With hybrid DFT (HSE06), we obtain for CsCuF4 in P4/mmm a computed direct gap E$_{g}$^dir of 3.29 eV and a theoretical density of 4.67 g/cm³. Calculations on TlBaO$_{2}$Br in Cmcm with hybrid DFT (HSE06) yield a computed direct gap E$_{g}$^dir of 1.84 eV, a theoretical density of 7.06 g/cm³ and a formation energy with respect to competing phases of 34 meV per atom. Calculations on Bi$_{2}$ScGaO$_{6}$ in Pm with hybrid DFT (HSE06) yield a computed direct gap E$_{g}$^dir of 3.97 eV. Calculations on TlLaS4 in P4/nbm with hybrid DFT (HSE06) yield a computed direct gap E$_{g}$^dir of 2.54 eV. With DFT (r2SCAN), we obtain for Sr$_{2}$HgS$_{3}$ in C2 a computed direct gap E$_{g}$^dir of 2.58 eV. Calculations on palmierite-type Ba$_{3}$Nb$_{2}$O$_{8}$ in R$\bar{3}$m with DFT (r2SCAN) yield a computed direct gap E$_{g}$^dir of 5.40 eV. Calculations on Cs$_{2}$Co$_{2}$O$_{5}$ in Cmce with r2SCAN+rVV10 yield a computed direct gap E$_{g}$^dir of 1.28 eV. Calculations on AlF$_{3}$ in Pm$\bar{3}$m with DFT (r2SCAN) yield a computed direct gap E$_{g}$^dir of 9.52 eV. In experiments on AlF3 (R-3c), the band gap is 11.0 eV (approximate value). With hybrid DFT (HSE06), we obtain for foordite SnNb$_{2}$O$_{6}$ a computed direct gap E$_{g}$^dir of 2.78 eV, a theoretical density of 5.69 g/cm³ and a formation energy with respect to competing phases of -8 meV per atom. Calculations on InSe in C2/m with hybrid DFT (HSE06) yield a computed direct gap E$_{g}$^dir of 1.22 eV. As measured, InSe (layered) has a smallest direct gap of 1.42 eV (optical). Calculations on CsBi$_{2}$O$_{3}$I in R3m with hybrid DFT (HSE06) yield a computed direct gap E$_{g}$^dir of 4.22 eV. Calculations on BaCaSn in Pnma with hybrid DFT (HSE06) yield a computed direct gap E$_{g}$^dir of 0.69 eV, a theoretical density of 4.28 g/cm³ and a formation energy with respect to competing phases of -61 meV per atom.